Simulation summary

Yb5Au3 in I4/mcm, neutral Au interstitial, 32-atom cell, Yb-rich by HSE06 (remark: doubtful: it includes the strain energy of another functional's geometry) -> defect formation energy 2.09 eV